Calculated properties

- monoclinic CsRbAg₆Te₄ [#12], +1.6% uniaxial strain along [001], other dimensions held: DFT-r2SCAN elastic strain energy 0.769 meV atom⁻¹, axial stress under uniaxial loading (tensile positive) 0.393 GPa
- Ga4Al2PSb5 [P3m1], +2.25% uniaxial strain along [1-100]: SevenNet-0 (machine-learned potential) elastic strain energy 2.195 meV atom⁻¹, axial stress under uniaxial loading (tensile positive) 1.100 GPa
- orthorhombic HfZr₃Mo₂Si₄ [#38], -2% biaxial strain in the (001) plane: DFT-HSE06 elastic strain energy 15.72 meV atom⁻¹, mean in-plane normal stress in the tension-positive convention -7.680 GPa
- orthorhombic Sc₂O₃ [#61], +3.6% biaxial strain in the (100) plane, other dimensions held: PET-OMAD-S (machine-learned potential) elastic strain energy 33.70 meV atom⁻¹, mean in-plane normal stress in the tension-positive convention 12.15 GPa
- orthorhombic Sn [#63], +1.5% biaxial strain in the (001) plane: r²SCAN+D3(BJ) elastic strain energy 4.564 meV atom⁻¹, mean in-plane normal stress in the tension-positive convention 1.265 GPa
- BaCu2O2 [I41/amd], +3% biaxial strain in the (110) plane, other dimensions held: DFT-PBEsol (remark: doubtful: two programs disagree under PBEsol) elastic strain energy 13.67 meV atom⁻¹
- Hf2PtNiSi4 [Pm], -1.5% biaxial strain in the (001) plane: PET-OMat-S (machine-learned potential) elastic strain energy 4.373 meV atom⁻¹, mean in-plane normal stress in the tension-positive convention -3.056 GPa
- CaPdP [P63/mmc], +2% biaxial strain in the (10-10) plane, other dimensions held: PET-OMat-S (machine-learned potential) elastic strain energy 7.486 meV atom⁻¹, mean in-plane normal stress in the tension-positive convention 2.825 GPa
- ilmenite-type ZnGeO₃ [#148], +1.5% shear strain between [0001] and [1-100]: DFT-PBEsol elastic strain energy 0.207 meV atom⁻¹, shear stress τ 0.446 GPa
- orthorhombic Ta₇W [#65], +1% uniaxial strain along [100]: EAM (force field) elastic strain energy 0.843 meV atom⁻¹, axial stress under uniaxial loading (tensile positive) 1.537 GPa
- monoclinic Sr₄NbSb₃O₁₄ [#8], +1% biaxial strain in the (001) plane: SevenNet-l3i5 (machine-learned potential) elastic strain energy 2.165 meV atom⁻¹, mean in-plane normal stress in the tension-positive convention 2.347 GPa
- tetragonal CaRuO₄ [#141], -1% biaxial strain in the (001) plane: MACE-MPA-0 (machine-learned potential) elastic strain energy 1.068 meV atom⁻¹, mean in-plane normal stress in the tension-positive convention -1.136 GPa
- Anh-B (Mg₁₄Si₅O₂₄), +2% biaxial strain in the (001) plane: DFT-PBEsol elastic strain energy 7.705 meV atom⁻¹, mean in-plane normal stress in the tension-positive convention 6.106 GPa
- NiZn2O4 [Imma], -2.25% biaxial strain in the (010) plane: DFT-r2SCAN elastic strain energy 10.59 meV atom⁻¹, mean in-plane normal stress in the tension-positive convention -7.176 GPa
- A15 V₃Al, +0.5% biaxial strain in the (001) plane: DFT-r2SCAN (remark: doubtful) elastic strain energy -0.585 meV atom⁻¹
- D022 TaPd₃ [#139], +1% biaxial strain in the (110) plane, other dimensions held: SevenNet-l3i5 (machine-learned potential) elastic strain energy 4.296 meV atom⁻¹, mean in-plane normal stress in the tension-positive convention 4.307 GPa
- cubic YNi₄Cd [#216], +1% biaxial strain in the (001) plane, other dimensions held: PET-OMat-S (machine-learned potential) elastic strain energy 2.582 meV atom⁻¹, mean in-plane normal stress in the tension-positive convention 2.789 GPa
- Bi3S4 [R-3m], -1.6% biaxial strain in the (0001) plane: r²SCAN+D3(BJ) (remark: doubtful) elastic strain energy 4.408 meV atom⁻¹
- cubic Ag₁₅P₄S₁₆Cl₃ [#220], -3% biaxial strain in the (110) plane: DFT-PBEsol (remark: doubtful: the cells may differ in a second way, such as a distortion that only some of them made, so their differences needn't come from the stated change) elastic strain energy 1.407 meV atom⁻¹, mean in-plane normal stress in the tension-positive convention -1.125 GPa
- Au8Ag3 [C2/m], +3% biaxial strain in the (001) plane: EAM (force field) elastic strain energy 9.666 meV atom⁻¹, mean in-plane normal stress in the tension-positive convention 2.752 GPa
- trigonal Ga₈As₃Sb₅ [#156], +0.75% shear strain between [11-20] and [1-100]: DFT-PBEsol elastic strain energy 0.159 meV atom⁻¹, shear stress τ 0.261 GPa
- rhombohedral In₇Te₁₀ [#155], +0.75% biaxial strain in the (0001) plane: DFT-PBEsol elastic strain energy 0.389 meV atom⁻¹, mean in-plane normal stress in the tension-positive convention 0.232 GPa
- tetragonal Mn₃CoFe₆Ni₆ [#107], +3% uniaxial strain along [001], other dimensions held: MEAM (force field) elastic strain energy 7.091 meV atom⁻¹, axial stress under uniaxial loading (tensile positive) 6.387 GPa
- orthorhombic CsNaBi₂Ti₄O₁₂ [#38], -1% biaxial strain in the (001) plane: DFT-r2SCAN elastic strain energy 1.638 meV atom⁻¹, mean in-plane normal stress in the tension-positive convention -1.812 GPa
- GeSc4Se7 [P-3m1], +2.25% uniaxial strain along [11-20], other dimensions held: r²SCAN+rVV10 elastic strain energy 3.598 meV atom⁻¹, axial stress under uniaxial loading (tensile positive) 2.186 GPa
- rhombohedral In₃Ga₄SbAs₆ [#160], +2% biaxial strain in the (0001) plane: PET-OMAD-S (machine-learned potential) elastic strain energy 7.029 meV atom⁻¹, mean in-plane normal stress in the tension-positive convention 2.150 GPa
- CrVZrN3 [P3m1], +0.75% biaxial strain in the (0001) plane: DFT-PBEsol elastic strain energy 1.512 meV atom⁻¹, mean in-plane normal stress in the tension-positive convention 3.635 GPa
- rhombohedral BaCu₄As₂ [#166], +1.6% biaxial strain in the (0001) plane, other dimensions held: DFT-r2SCAN (remark: doubtful) elastic strain energy 5.479 meV atom⁻¹
- monoclinic Mg₃P₂ [#12], -2.4% biaxial strain in the (001) plane: SevenNet-0 (machine-learned potential) elastic strain energy 8.600 meV atom⁻¹, mean in-plane normal stress in the tension-positive convention -2.913 GPa
- orthorhombic Cs₂Cu₂ZrTe₄ [#21], -1.5% biaxial strain in the (001) plane: WC elastic strain energy 2.626 meV atom⁻¹, mean in-plane normal stress in the tension-positive convention -0.940 GPa
- orthorhombic TiNb₂Mo₃ [#65], -0.75% biaxial strain in the (010) plane: PET-MAD-S 1.6 (machine-learned potential) elastic strain energy 1.174 meV atom⁻¹, mean in-plane normal stress in the tension-positive convention -1.497 GPa
- chalcopyrite-type ZnSiP₂, -1.6% biaxial strain in the (110) plane: PET-OMat-S (machine-learned potential) elastic strain energy 5.684 meV atom⁻¹, mean in-plane normal stress in the tension-positive convention -3.018 GPa